P-4m2 AlInP2(100) [zincblende (110)] on I-42d ZnGeAs2(110)
functional: r2SCAN+rVV10 with dielectric-dependent hybrid r2SCAN band edges
remark: not checked against measurements
valence band step from ZnGeAs₂ to AlInP₂: -0.82 eV
conduction band step from ZnGeAs₂ to AlInP₂: 0.58 eV

crystalline Sc/amorphous Al₂O₃ stack, interfacial oxygen 7 nm⁻²
functional: r2SCAN with HSE06 band edges
remark: a learned potential made the glass; doubtful
p-type Schottky barrier: 5.201 eV

Pbcn BiVO4(010) on I41/a CaWO4(001)
functional: r2SCAN+rVV10
separation work: 1.27 J/m²
minimum interfacial distance: 2.48 angstrom
interface dipole: 0.31 eV

SnO₂(101) with a Pt₃Ge(101) overlayer
functional: r2SCAN+rVV10
minimum interfacial distance: 1.84 angstrom
interface dipole: -0.98 eV

HgI₂/MoSSe heterobilayer
functional: r2SCAN+rVV10
interlayer binding energy: 11.39 meV/Å²
vertical distance between the layers: 3.611 angstrom
interface dipole: 0.017 eV

IrP₃(100) with a Mo(110) overlayer
functional: r2SCAN+rVV10
minimum interfacial distance: 2.32 angstrom
interface dipole: -0.50 eV

Ga0.0625In0.9375As/AlSb0.75As0.25 on a (001) AlSb0.75As0.25 substrate
functional: HSE06+SOC
conduction band step from Ga0.0625In0.9375As to AlSb0.75As0.25: 1.236 eV
valence band step from AlSb0.75As0.25 to Ga0.0625In0.9375As: -0.083 eV
calculated bandgap of Ga0.0625In0.9375As: 0.321 eV
calculated bandgap of AlSb0.75As0.25: 1.473 eV

Ga on AlN(0001)
functional: r2SCAN with HSE06 band edges
remark: this method failed its lab check
n-type Schottky barrier: 2.38 eV
p-type Schottky barrier: 3.23 eV